crystal, system, method, remark, result
surface-hydroxylated m-HfO2(-111) (2.3 OH_t and 2.3 OH_br per nm²), "Hf atom (in C8H13HfO; bonded to O and 6 C, and to 2 O of the surface) of the adsorbed product of the step O-H* + Hf(MeCp)2Me(OMe) → O-Hf(MeCp)Me(OMe)* + MeCpH, 0.76 nm⁻² coverage", PBEsol ΔSCF on r²SCAN+rVV10 geometries, not checked against measurements; the product may have lower forms; less sure for a transition metal in a compound, core-level Hf 4f7/2 binding-energy shift (relative to Hf bonded to O and 11 C in gaseous Hf(MeCp)2Me(OMe)) 0.11 eV
"dried amorphous SiO2, with strained, exposed Si and 1.4 free OH per nm²", "Hf atom (bonded to 4 Cl, and to O of the surface) of intact adsorbed HfCl4, coverage 0.69 per nm²", r²SCAN ΔSCF on r²SCAN+rVV10 geometries, "not checked against measurements; one small patch, and a learned potential made the glass; the surface is metastable, as it has a lower form; at best metastable, as a reacted form is lower; less sure for a transition metal in a compound", Hf 4f7/2 chemical shift referenced to the hafnium atom bonded to 4 Cl in the free HfCl4 molecule -0.81 eV; initial-state contribution to the hafnium 4f7/2 chemical shift from hafnium with 4 bonded chlorine neighbours in HfCl4 vapour -0.08 eV; final-state relaxation contribution to the Hf 4f7/2 chemical shift from hafnium bonded to 4 chlorine atoms in the free HfCl4 molecule -0.73 eV